{"formula": "beta-gallium(II) selenide", "xc": "r²SCAN+rVV10", "mean on site force constant (Ga) [N/m]": 152, "mean on site force constant (Se) [N/m]": 134}
{"formula": "strontium copper indium telluride (SrCuInTe3)", "sg": "P21/m, no. 11", "xc": "r²SCAN+rVV10", "mean on site force constant (Sr) [N/m]": 53, "mean on site force constant (Cu) [N/m]": 57, "mean on site force constant (In) [N/m]": 76, "mean on site force constant (Te) [N/m]": 80}
{"formula": "K2TeO3 (potassium tellurite)", "sg": "P-3, no. 147", "xc": "r²SCAN", "mean on site force constant (K) [N/m]": 41, "mean on site force constant (Te) [N/m]": 551, "mean on site force constant (O) [N/m]": 188}
{"formula": "magnesium hafnium nitride (MgHfN2)", "sg": "Pnma, no. 62", "xc": "r²SCAN", "mean on site force constant (Mg) [N/m]": 154, "mean on site force constant (Hf) [N/m]": 398, "mean on site force constant (N) [N/m]": 242}
{"formula": "Mn2Co21B6", "sg": "Fm-3m", "xc": "r²SCAN", "mean on site force constant (Mn) [N/m]": 140, "mean on site force constant (Co) [N/m]": 177, "mean on site force constant (B) [N/m]": 158}
{"formula": "MgHgSi2As4", "sg": "I-4", "xc": "r²SCAN", "mean on site force constant (Mg) [N/m]": 95, "mean on site force constant (Hg) [N/m]": 73, "mean on site force constant (Si) [N/m]": 202, "mean on site force constant (As) [N/m]": 165}
{"formula": "AlNbO4", "sg": "Pbcn", "xc": "r²SCAN", "mean on site force constant (Al) [N/m]": 306, "mean on site force constant (Nb) [N/m]": 454, "mean on site force constant (O) [N/m]": 246}
{"formula": "KLiYF5 (KLYF)", "sg": "P21/c, no. 14", "xc": "r²SCAN", "mean on site force constant (K) [N/m]": 52, "mean on site force constant (Li) [N/m]": 75, "mean on site force constant (Y) [N/m]": 278, "mean on site force constant (F) [N/m]": 95}
{"formula": "silver copper chromium selenide (AgCuCr4Se8)", "sg": "F-43m, no. 216", "xc": "r²SCAN", "mean on site force constant (Ag) [N/m]": 93, "mean on site force constant (Cu) [N/m]": 72, "mean on site force constant (Cr) [N/m]": 139, "mean on site force constant (Se) [N/m]": 125}
{"formula": "copper tin fluoride (CuSnF6)", "sg": "P-1, no. 2", "xc": "r²SCAN", "mean on site force constant (Cu) [N/m]": 223, "mean on site force constant (Sn) [N/m]": 545, "mean on site force constant (F) [N/m]": 136}
{"formula": "CaHfSi2O7", "sg": "C2, no. 5", "xc": "r²SCAN", "mean on site force constant (Ca) [N/m]": 145, "mean on site force constant (Hf) [N/m]": 408, "mean on site force constant (Si) [N/m]": 726, "mean on site force constant (O) [N/m]": 315}
{"formula": "FrClF4", "sg": "C2/c, no. 15", "xc": "r²SCAN", "mean on site force constant (Fr) [N/m]": 29, "mean on site force constant (Cl) [N/m]": 360, "mean on site force constant (F) [N/m]": 87}
{"formula": "Nb2O2F3", "sg": "C2/c, no. 15", "xc": "r²SCAN", "mean on site force constant (Nb) [N/m]": 449, "mean on site force constant (O) [N/m]": 212, "mean on site force constant (F) [N/m]": 112}
{"formula": "silver magnesium platinum oxide (AgMgPt2O6)", "sg": "Cmmm, no. 65", "xc": "r²SCAN", "mean on site force constant (Ag) [N/m]": 273, "mean on site force constant (Mg) [N/m]": 78, "mean on site force constant (Pt) [N/m]": 638, "mean on site force constant (O) [N/m]": 253}
{"formula": "alpha-gadolinium molybdate", "xc": "r²SCAN", "mean on site force constant (Gd) [N/m]": 186, "mean on site force constant (Mo) [N/m]": 866, "mean on site force constant (O) [N/m]": 250}
{"formula": "copper zinc vanadium oxide (CuZnV2O7)", "sg": "C2, no. 5", "xc": "r²SCAN", "mean on site force constant (Cu) [N/m]": 192, "mean on site force constant (Zn) [N/m]": 153, "mean on site force constant (V) [N/m]": 755, "mean on site force constant (O) [N/m]": 249}
{"formula": "LiGeBO4", "sg": "I-4", "xc": "r²SCAN", "mean on site force constant (Li) [N/m]": 67, "mean on site force constant (Ge) [N/m]": 606, "mean on site force constant (B) [N/m]": 492, "mean on site force constant (O) [N/m]": 346}
{"formula": "europium hafnium sulfide (EuHfS3)", "sg": "Pnma, no. 62", "xc": "r²SCAN", "mean on site force constant (Eu) [N/m]": 75, "mean on site force constant (Hf) [N/m]": 161, "mean on site force constant (S) [N/m]": 114}
{"formula": "BeCN2", "sg": "I-42d, no. 122", "xc": "r²SCAN", "mean on site force constant (Be) [N/m]": 195, "mean on site force constant (C) [N/m]": 950, "mean on site force constant (N) [N/m]": 581}
{"formula": "CsHg2Br5", "sg": "P21/m", "xc": "r²SCAN+rVV10", "mean on site force constant (Cs) [N/m]": 20, "mean on site force constant (Hg) [N/m]": 104, "mean on site force constant (Br) [N/m]": 60}
{"formula": "Fe2(SeO4)3 (iron(III) selenate)", "sg": "R-3, no. 148", "xc": "r²SCAN+U", "mean on site force constant (Fe) [N/m]": 234, "mean on site force constant (Se) [N/m]": 917, "mean on site force constant (O) [N/m]": 269}
{"formula": "BaSbF5", "sg": "Pbcm", "xc": "r²SCAN", "mean on site force constant (Ba) [N/m]": 102, "mean on site force constant (Sb) [N/m]": 321, "mean on site force constant (F) [N/m]": 92}
{"formula": "calcium magnesium vanadium fluoride (CaMg2VF8)", "sg": "Cmmm, no. 65", "xc": "r²SCAN+U", "mean on site force constant (Ca) [N/m]": 188, "mean on site force constant (Mg) [N/m]": 178, "mean on site force constant (V) [N/m]": 256, "mean on site force constant (F) [N/m]": 114}
{"formula": "strontium calcium selenide (Sr2CaSe3)", "sg": "P-3m1, no. 164", "xc": "r²SCAN+rVV10", "mean on site force constant (Sr) [N/m]": 82, "mean on site force constant (Ca) [N/m]": 70, "mean on site force constant (Se) [N/m]": 79}
{"formula": "cesium palladium fluoride (CsPdF3)", "sg": "Pm-3m, no. 221", "xc": "r²SCAN", "mean on site force constant (Cs) [N/m]": 53, "mean on site force constant (Pd) [N/m]": 211, "mean on site force constant (F) [N/m]": 71}
{"formula": "titanium silicide (Ti2Si)", "sg": "P-62m, no. 189", "xc": "r²SCAN", "mean on site force constant (Ti) [N/m]": 175, "mean on site force constant (Si) [N/m]": 184}
{"formula": "CaMg2Au", "sg": "Cmcm", "xc": "r²SCAN", "mean on site force constant (Ca) [N/m]": 54, "mean on site force constant (Mg) [N/m]": 58, "mean on site force constant (Au) [N/m]": 68}
{"formula": "LiNbO3-type PbZnO3", "sg": "R3c, no. 161", "xc": "r²SCAN", "mean on site force constant (Pb) [N/m]": 303, "mean on site force constant (Zn) [N/m]": 130, "mean on site force constant (O) [N/m]": 161}
{"formula": "SrNi(SO4)2", "sg": "R-3, no. 148", "xc": "r²SCAN+U", "mean on site force constant (Sr) [N/m]": 66, "mean on site force constant (Ni) [N/m]": 184, "mean on site force constant (S) [N/m]": 1244, "mean on site force constant (O) [N/m]": 369}
{"formula": "Ba(IO3)2 (barium iodate)", "sg": "C2/c, no. 15", "xc": "r²SCAN", "mean on site force constant (Ba) [N/m]": 88, "mean on site force constant (I) [N/m]": 634, "mean on site force constant (O) [N/m]": 215}
{"formula": "copper magnesium vanadium oxide (CuMg2V2O8)", "sg": "P21/c, no. 14", "xc": "r²SCAN", "mean on site force constant (Cu) [N/m]": 205, "mean on site force constant (Mg) [N/m]": 148, "mean on site force constant (V) [N/m]": 753, "mean on site force constant (O) [N/m]": 245}
{"formula": "GaCrV3Se8", "sg": "R3m", "xc": "r²SCAN", "mean on site force constant (Ga) [N/m]": 143, "mean on site force constant (Cr) [N/m]": 152, "mean on site force constant (V) [N/m]": 155, "mean on site force constant (Se) [N/m]": 129}